When the reaction O-H* + HfCl4 → O-HfCl3* + HCl at a full inhibitor layer of butyltrihydroxysilane (bound by Si(nBu)(OH)3 + OH* → SiC4H11O3* + H2O; 4.2 per nm²) on a-HfO<sub>2</sub> (6.7 OH/nm²) (1.19 nm² surface unit cell, gas-phase pressure of 10 Pa) is calculated with transition-state theory on rev-vdW-DF2//r2SCAN+rVV10 (remark: not checked against measurements; an unconfirmed saddle; one patch of a glass that a learned potential made; other bonds change too; the reference layer relaxed to a lower form; with estimated vibrations), the lg(r<sub>net</sub> / s⁻¹) per site, competing pathways excluded, T = 150 °C is -10.8, the lg(r<sub>net</sub> / s⁻¹) per site, competing pathways excluded, T = 250 °C is -9.0 and the lg(r<sub>net</sub> / s⁻¹) per site, competing pathways excluded, T = 350 °C is -7.7.

We ran transition-state theory on rev-vdW-DF2//r2SCAN+rVV10 on triisobutylaluminium adsorbed on a full inhibitor layer of (dimethylamino)trimethylsilane (bound by SiMe3(NMe2) + H* → SiC3H9* + C2H7N; 2.8 per nm²), less one molecule per cell, on a-SiO<sub>2</sub> (4.1 OH/nm²) (1.45 nm² supercell) (remark: not checked against measurements; one patch of a glass that a learned potential made; the slab has a lower form; with estimated vibrations) and found that its Arrhenius activation energy of molecular desorption at 250 °C is 0.84 eV, its log10 k<sub>des</sub> (k<sub>des</sub> in s⁻¹) for desorption of the intact molecule at 150 °C is 10.8 and its log10 k<sub>des</sub> (k<sub>des</sub> in s⁻¹) for desorption of the intact molecule at 250 °C is 12.8.

We ran optB88-vdW//r2SCAN+rVV10 on the reaction [C5H7O2]* + Mo(cht)(CO)3 → [C5H7O2]Mo(cht)(CO)2* + CO (Mo(cht)(CO)3 = tricarbonyl(cycloheptatriene)molybdenum) at a full inhibitor layer of acetylacetone (enol) (bound by Hacac → C5H7O2* + ½ H2; 3.4 per nm²) on bare TiN(100) (1.78 nm² cell) (remark: not checked against measurements; from a constrained structure, not a true saddle) and found that its transition-state energy relative to the separated reactants is 4.60 eV.

When the reaction Ru(tmm)(CO)3 → Ru(CO)3* + tmm* (Ru(tmm)(CO)3 = tricarbonyl(trimethylenemethane)ruthenium) at a full inhibitor layer of octylphosphonic acid (bound by OctPO3H2 → PC8H18O3* + ½ H2; 5.4 per nm²), less one molecule per cell, on bare Cu(111) slab (1.48 nm² supercell) is calculated with rev-vdW-DF2//r2SCAN+rVV10 (remark: not checked against measurements; a surface atom is drawn up, over an unknown barrier; from a constrained structure, not a true saddle; its electronic state is in doubt; the inhibitors move aside, over an unknown barrier; the reference layer relaxed to a lower form), the transition-state energy relative to the separated reactants is 3.30 eV, the activation energy from the adsorbed state is 3.63 eV and the ΔE<sub>TS</sub>, inhibited minus uninhibited surface, each at its best site is 3.30 eV.

We ran transition-state theory on r2SCAN+rVV10 on the reaction HfCp(NMe2)3 → Hf(C5H5)(NMe2)2* + NMe2* (HfCp(NMe2)3 = (cyclopentadienyl)tris(dimethylamido)hafnium) at a full inhibitor layer of (dimethylamino)dimethyl(octyl)silane (bound by SiMe2(nOct)(NMe2) → SiC12H28N* + ½ H2; 1.9 per nm²), less one molecule per cell, on bare Ru(0001) slab (1.57 nm² surface unit cell, gas-phase pressure of 10 Pa) (remark: not checked against measurements; the inhibitors move aside, over an unknown barrier; the reference layer relaxed to a lower form; with estimated vibrations) and found that its log10 of the prefactor of the reaction from the adsorbed state in s⁻¹ at 250 °C is 8.4 and its log10 of the rate constant from the adsorbed state in s⁻¹ at 250 °C is -8.8.

We ran transition-state theory on optB88-vdW//r2SCAN+rVV10 on the reaction [C6H5N]H* + SiH3(NiPr2) → [C6H5N]SiH3* + HNiPr2 (SiH3(NiPr2) = (diisopropylamino)silane) at a full inhibitor layer of aniline (bound by aniline → C6H6N* + ½ H2; 2.7 per nm²) on bare W(110) slab (1.48 nm² surface unit cell, gas-phase pressure of 10 Pa) (remark: not checked against measurements; an unconfirmed saddle; other bonds change too; the true top may be higher; with estimated vibrations) and found that its log10 of the rate constant from the adsorbed state in s⁻¹ at 250 °C is 6.4.